Computed values

r2SCAN+rVV10 predicts that SnHgCu2Te2S2 [No. 5] has a shear modulus of 22 GPa and a Young's modulus of 58 GPa.

HSE06 gives V4Ga3FeLa8O24 [No. 2] a largest atomic moment of 4.01 μB, a magnetisation of 0.07 T and a lead of parallel spins over the best other order of -16 meV per magnetic atom.

r2SCANh predicts that SnNaRbGeO5 [No. 14] has a calculated least direct gap of 3.73 eV, a calculated band gap with spin-orbit coupling of 3.73 eV and a density of 4.23 g/cm³.

r2SCAN predicts that the (112) surface of NiPd4 [I4/m] has a work function of 4.7 eV.

r2SCAN gives RhMg2N2 [No. 139] an energy of formation of -0.5 eV per atom.

r2SCAN+U+rVV10 predicts that Sn2Cu7Tl2O12 [No. 12] has a volume of 14 Å³ per atom.

HSE06 predicts that BaAgCuSiS4 [I-4] has a calculated band gap of 2.3 eV.

r2SCAN gives the (21-30) surface of Na3IrHg2Sn3 [P-62m] a surface energy of 0.5 J/m².

RPBE predicts that the (100) rock-salt TiC surface (slab: large) has an adsorption energy of H by RPBE of -0.39 eV.

HSE06 predicts that Ag8Cd3InCmSn3Te12S4 [No. 6] has a calculated band gap of 0.8 eV.

r2SCAN gives a neutral Y vacancy in Y2Ir5B2 [R-3m] (Y-rich) a defect formation energy of 3.9 eV.

r2SCAN+rVV10 gives Sn2LiNaN2 [No. 6] a density of 4.99 g/cm³, an energy above competing phases of 35 meV/atom and a cohesive energy of 3.47 eV/atom.

r2SCAN+rVV10 gives KS9 [No. 4] a mean surface energy of the equilibrium shape of 0.15 J/m², a share of the equilibrium shape on its main form of face of 30 %, a flatness of the equilibrium shape of 1.09, an elongation of the equilibrium shape of 1.11 and a formation energy of a 5 nm particle of -0.182 eV per atom.

r2SCAN predicts that Fe11Mn9Ge12 [No. 189] has a density of 7.63 g/cm³, an energy above competing phases of 48 meV/atom, a cohesive energy of 4.06 eV/atom and a states at Fermi level of 0.48 per eV per atom.

HSE06 predicts that MnNaGe2O6 [No. 15] has a calculated least direct gap of 2.78 eV and a density of 4.52 g/cm³.

r2SCAN+rVV10 predicts that Sb4As2Se3 [No. 12] has an energy of formation of -0.1 eV per atom.

HSE06 predicts that Cu3Bi2LaO3S3 [No. 59] has a calculated least direct gap of 2.17 eV and a calculated band gap with spin-orbit coupling of 1.71 eV.

r2SCAN predicts that Al2AuTa3C [No. 227] has an energy of formation of -0.6 eV per atom.

r2SCAN predicts that the (01-13) Ru2Zr8N5 surface [No. 164] has a work function of 3.6 eV.

r2SCANh gives RhGa7In6Ag14O28 [No. 147] a density of 7.34 g/cm³.

G0W0 from r2SCAN (with r2SCAN's spin-orbit coupling added) gives MgGa3Sb8O16N [P2] a calculated least direct gap by G0W0 with spin-orbit coupling of 2.33 eV and a calculated excess of the least direct gap over the band gap by G0W0 with spin-orbit coupling of 0.02 eV.

r2SCAN gives the (100) RuZrPo surface [No. 216] a surface energy of 1.4 J/m².

r2SCAN+rVV10 predicts that montroydite (HgO) has a shear modulus of 16 GPa and a Young's modulus of 43 GPa.

r2SCAN gives Rh12Ho2As7 [No. 147] (remark: 4f moments left out) a net moment of 0.0 μB per atom.